GGA-PBEsol predicts that rutile TiO2 ((001) film strained 25% of the way to the lattice of MoO2, space group I212121, the ideal rutile cell's axes a ≤ b) (remark: the same calculation in r2SCAN+rVV10 missed its lab check; its symmetry isn't settled; r2SCAN+rVV10 missed a lab check of how strain shifts anatase's soft mode; undoped rutile TiO2 comes out much too soft) has a soft-mode frequency along a of 101 cm-1, a soft-mode frequency along b of 101 cm-1, a soft-mode frequency along c of 100 cm-1, a soft-mode share of the ionic permittivity along a of 0.18, a soft-mode share of the ionic permittivity along b of 0.18 and a soft-mode share of the ionic permittivity along c of 0.96. CCSD(T)//PBE0-D3(BJ) predicts that the gas-phase reaction NbF5 + H2O → NbF4(OH) + HF (remark: not checked against measurements) has a reaction enthalpy at 298 K of 20.7 kJ/mol. ωB97M-V//r2SCAN+rVV10 gives the etch step *Ga + *OH + HBr(g) → *Ga-Br + H2O(g) (HBr turning OH into H2O, with its Br going to Ga) on amorphous InGaZnO4 surface bearing 6.9 OH per square nanometre (A = 1.16 nm² per surface cell) (remark: not checked against measurements; one patch of a glass that a learned potential made; the surface is metastable, as it has a lower form) an adsorption energy before reaction (negative if bound) of -0.35 eV, a reaction energy (from the separated reactants to the separated products) of -0.93 eV, a reaction energy (from the separated reactants to the adsorbed products, before desorption) of -1.58 eV and a desorption energy of the gaseous product of 0.65 eV. HSE06-D3(BJ)//r2SCAN+rVV10 predicts that the reaction BCl3(g) → BCl2* + Cl* (dissociative adsorption) at the two atoms of one dimer (bare Si and bare Si) on otherwise Cl-covered Si(001)-2×1 (2.36 nm² cell) (remark: its k-points omit Γ, so the gap may be too wide) has a calculated gap of the thin slab with its surface states (before the step) of 1.56 eV, a highest occupied level of the slab (before the step, relative to vacuum) of -6.32 eV, a lowest unoccupied level of the slab (before the step, relative to vacuum) of -4.76 eV, a calculated gap of the thin slab with its surface states (at the transition state) of 1.47 eV and a calculated gap of the thin slab with its surface states (with the products adsorbed) of 2.29 eV. HSE06 predicts that cobalt interstitial embedded in the layer of an unsupported 2H-MoSe2 monolayer (remark: the same atoms are lower as another defect; such sites, shapes and spins missed their lab check) has a net spin moment (charge -1) of 0.0 μB, a distance from the Co atom to its nearest neighbour, Mo (charge -1) of 2.26 Å and a Bader charge of the Co atom (charge -1) of -0.01 e. transition-state theory on rev-vdW-DF2//r2SCAN+rVV10 predicts that the reaction MoCl4* → MoCl3* + Cl* (further dissociation; following MoCl5 → MoCl4* + Cl*; the grafted Mo is bonded to four Mo of the surface) on bare Mo(110) surface (lateral cell area of 1.12 nm²) (remark: not checked against measurements) has a log10 of the rate constant of crossing the barrier in s⁻¹ (100 °C) of 10.2, a log10 of the rate constant of crossing the barrier in s⁻¹ (200 °C) of 10.7, a log10 of the rate constant of crossing the barrier in s⁻¹ (300 °C) of 11.0 and a log10 of the rate constant of crossing the barrier in s⁻¹ (400 °C) of 11.2. r2SCAN+rVV10 gives a surface O atom (bonded to Si, and to C of the adsorbate; 2.2 Å below the adsorbate-free surface's top heavy atom) beside reacted C2H4 (inserted into a surface Si-O bond) on amorphous SiO2 surface with OH at an areal density of 4.1 nm⁻² (surface coverage 0.69 nm⁻²) (remark: one small patch, and a learned potential made the glass; the surface is metastable, as it has a lower form; other products may be lower) a bond length O-Si of 1.63 Å and a bond length O-C (to the adsorbate) of 1.44 Å. BEEF-vdW on rescaled rev-vdW-DF2 geometries predicts that Sb in place of one Si atom 3.1 Å below the Si-terminated PtSi(011) surface (axes b < a < c) (remark: the same calculation in rev-vdW-DF2 missed its lab check on pure metals) has a substitution energy (Sb taken from gaseous SbH3 minus 3/2 H2, Si returned to solid Si) of 0.15 eV and a segregation energy (from the like site 5.1 Å deep, negative if this site is favored) of 0.01 eV. LAK on r2SCAN geometries gives 4H-SiC (P63mc) doped with nitrogen to 3.0×10²¹ cm⁻³ (6.25% of the carbon sites) (neutral dopant in a periodic supercell, quasi-cubic site with 4 Si neighbors, undoped r2SCAN lattice parameters, 3m site symmetry, without SOC) (remark: the same calculation in HSE06 missed its lab check; another form is close in energy, and other methods may prefer it) an optical effective mass (undoped host with as many electrons in rigid bands) of 0.522 m_e and a unscreened plasma energy (undoped host with as many electrons in rigid bands) of 2.83 eV. GGA-PBEsol predicts that SrNi2Ge (P63/mmc) (remark: not checked against measurements) has a squared Drude plasma energy (along a) of 41.6 eV² and a squared Drude plasma energy (along c) of 3.13 eV². r²SCAN predicts that C on O's site next to Ge on Ga's site in beta-Ga2O3 (C2/m) (charge -1, on the O site with 4 Ga at 1.87 to 2.07 Å and the Ga site with 4 O at 1.84 to 1.87 Å, atom: Ga with 1 C at 1.95 Å and 5 O at 1.96 to 2.23 Å, 1.9 Å from the defect) has a Bader charge of Ga (ground state) of 1.81 e and a change in the Bader charge of Ga (from the perfect crystal) of -0.19 e. RPBE predicts that C2H4 adsorbed on Ru(0001), with a quarter layer of O in hcp hollows (2×2) (coverage 0.99 per nm², intact) (remark: not checked against measurements) has an adsorption energy (negative if bound) of -0.31 eV. r2SCAN ΔSCF on r2SCAN+rVV10 geometries predicts that a surface O atom (bonded to 3 Hf, and to Hf of the adsorbate; 1.1 Å below the adsorbate-free surface's top heavy atom) beside the adsorbed product of the step O-Hf(C5H5)(NMe2)2* + O3 → O-Hf(C5H5)(NMe2)(NMeCH2-OOOH)* (earlier: HfCp(NMe2)3 binds at O-H and loses NMe2 as HNMe2) on hydroxylated (-111) face of monoclinic-phase HfO2 bearing 2.3 terminal and 2.3 bridging OH groups per square nanometer (surface coverage 0.76 nm⁻²) (remark: its lab check passed, but had no case like this; the product may have lower forms) has a core-level O 1s binding energy (from the vacuum level of the adsorbate-free surface, calibrated to one measured line) of 535.15 eV, a core-level O 1s binding-energy shift (relative to the substrate's own line) of -0.05 eV, an initial-state part of the O 1s shift (relative to the substrate's own line) of -0.02 eV and a final-state (screening) part of the O 1s shift (relative to the substrate's own line) of -0.03 eV. r2SCAN ΔSCF on r2SCAN+rVV10 geometries gives a C atom (in C9H15Pt; bonded to 3 C and Pt) of the adsorbed product of the step Pt(MeCp)Me3 → C9H15Pt* + H* (Pt(MeCp)Me3 dissociates at a C-H bond of the ring's methyl) on pristine Ir(111) (surface coverage 0.98 nm⁻²) (remark: not checked against measurements; the product may have lower forms) a core-level C 1s binding-energy shift (relative to C bonded to 3 C and Pt in gaseous Pt(MeCp)Me3, after adding the adsorbate-free surface's work function) of 0.08 eV, an initial-state part of the C 1s shift (relative to C bonded to 3 C and Pt in gaseous Pt(MeCp)Me3, after adding the adsorbate-free surface's work function) of 2.66 eV and a final-state (screening) part of the C 1s shift (relative to C bonded to 3 C and Pt in gaseous Pt(MeCp)Me3, after adding the adsorbate-free surface's work function) of -2.58 eV. HSE06 gives P_N in Si2ON2 (Cmc21) (remark: a charge may not be stable; a further charge may be stable) a lowest stable charge of -2 e. r²SCAN predicts that an O vacancy near the interface of amorphous ZrO2 on amorphous SiO2 (3.1 Å into the amorphous SiO2 from interface 1, at a site bonded to 2 Si) (remark: one site in one model; the same calculation in HSE06 missed its lab check) has a transition level above valence band of amorphous ZrO2 (+2/0) of 2.03 eV. r2SCAN + harmonic transition-state theory gives B_i diffusion in NiSi (Pnma) (slowest direction, parallel to [010]) (remark: not checked against measurements; a lower path may have been missed; most of the impurity would be trapped at vacancies, so a measured diffusivity would be lower) a log10 of the diffusivity in m²/s (100 °C) of -27.1, a log10 of the diffusivity in m²/s (400 °C) of -18.0, a log10 of the diffusivity in m²/s (800 °C) of -13.8, an activation energy of diffusion (Arrhenius slope at 400 °C) of 1.51 eV and a log10 of the diffusion prefactor D0 in m²/s (400 °C) of -6.7. r²SCAN predicts that an O atom (neighbours Zn at 1.85 Å (which has 4 O), Ga at 1.85 Å (4 O), Ga at 1.88 Å (4 O)) in amorphous oxide with a metal composition of In:Ga:Zn = 1:3:2 (defect-free, melt-quenched sample 4) (remark: not checked against measurements; a learned potential made the glass) has an initial-state O 1s binding-energy shift (relative to its element's mean in the defect-free film) of 0.63 eV. rev-vdW-DF2//r2SCAN+rVV10 gives initially bare Si0.5Ge0.5(100), with buckled dimers (p(2×2)), after adsorbing 1.6 HCl per nm² (A = 1.23 nm² per surface cell) (remark: one random arrangement of the alloy; r2SCAN+rVV10 missed its lab check on level shifts) a shift of the vacuum level from the unmodified surface (against the potential deep in the slab) of 0.30 eV. harmonic transition-state theory on rev-vdW-DF2 gives the reaction H2O* + Cl* → HCl* + OH* on Si-terminated MnP-type RhSi(011) (axes b < a < c) (remark: this method missed its lab check on barriers) a log10 of the backward rate constant in s⁻¹ (300 °C, per site at unit coverages) of 11.6. rev-vdW-DF2 predicts that gaseous Cu(thd)2 (from the crystal with space group P21/c, 2 formula units per primitive cell) has a dipole moment of 0.18 D, a lowest harmonic wavenumber of 5 cm-1 and a mean Cu-O bond length of 1.922 Å. ωB97M-V/SMD//B3LYP-D4 with no outer waters gives the complexation equilibrium [Co(H2O)6]²⁺ + HPO4²⁻ ⇌ [Co(HPO4)(H2O)5] + H2O in water (ligand, in any protonation state: phosphate) (remark: this method missed its lab check; the method's mean absolute error on like measurements is 8.1 log units; a structure keeps a stray imaginary mode) a log10 of the binding constant at 25 °C of 12.8 and a standard Gibbs energy of reaction at 25 °C of -73.2 kJ/mol. r2SCAN+rVV10 predicts that Mg-for-Zr substitution at the (010)-plane 180° ferroelectric domain wall in o-phase (Pca2_1) ZrO2 (tetragonal mode in antiphase across the wall, in-register polar layers (Pbca-like), -2 charge state, defect position (0, 0, 0) in nonpolar parent cell units, one defect every 54 Å² of wall, wall motion via oxygen crossing the cation layer) (remark: not checked against measurements; uncorrected for its images' field, which can attract the wall) has a barrier for the wall to step through the defect (easier direction) of 0.721 eV, a barrier for the wall to step through the defect (harder direction) of 0.771 eV, a highest overall climb for the wall to pass the defect (easier direction) of 0.739 eV and a highest overall climb for the wall to pass the defect (harder direction) of 0.771 eV. transition-state theory on optB88-vdW//r2SCAN+rVV10 predicts that the reaction MoOF3* + H2 → MoHF3(OH)* on β-Si3N4(0001) with 6.0 OH and 6.0 NH per nm², carrying the product of O-H* + MoOF4 → O-MoOF3* + HF (at a gas pressure of 10 Pa, in a 1.50 nm² simulation cell) (remark: not checked against measurements; the precursor's own reaction is doubtful; the slab has a lower form; with estimated vibrations) has a log10 of the rate constant of the reaction from the adsorbed state in s⁻¹ (250 °C) of -10.4.